At the optB88-vdW//r²SCAN+rVV10 level, the reaction [C2H3O2]* + Ru(dmpd)2 → dmpd* + [C2H3O2]Ru(dmpd) (Ru(dmpd)2 = bis(2,4-dimethylpentadienyl)ruthenium) at a full inhibitor layer of acetic acid (bound by AcOH + OH* → C2H3O2* + H2O; 3.4 per nm²), less one molecule per cell, on amorphous SiO2 surface with an OH density of 4.1 nm⁻² (1.45 nm² periodic slab model) (remark: not checked against measurements; one patch of a glass that a learned potential made; the slab has a lower form) shows a reaction energy between isolated reactants and isolated products of 1.39 eV. At the rev-vdW-DF2//r²SCAN+rVV10 level, the reaction OH* + EtOH → OEt* + H2O (EtOH = ethanol) on a-WO3 surface (4.1 OH nm⁻²) representing the native oxide of tungsten (1.46 nm² periodic slab model) (remark: not checked against measurements; one patch of a glass that a learned potential made; the gaseous product is hardly bound there) shows a reaction energy to the adsorbed products, relative to the separated reactants of 0.02 eV. According to rev-vdW-DF2//r²SCAN+rVV10, the reaction Hf(NMe2)4 → Hf(NMe2)3* + NMe2* (Hf(NMe2)4 = tetrakis(dimethylamido)hafnium) at a full inhibitor layer of methanethiol (bound by MeSH → CH3S* + ½ H2; 6.1 per nm²) on bare (111) face of copper (1.48 nm² periodic slab model) (remark: not checked against measurements; a product has no bond to the surface, and might desorb; a surface atom is drawn up, over an unknown barrier; other bonds change too) has a reaction energy to the adsorbed products, relative to the separated reactants of 1.12 eV. According to optB88-vdW//rev-vdW-DF2, MoO(NH2)Cl_ads + H_ads → MoO(NH2)_ads + HCl_ads on Mo2N(001) (β phase, Mo/N-terminated) (remark: this method puts whole depositions too far uphill) has a reaction energy E_rxn, non-interacting separate adsorbates of 1.71 eV.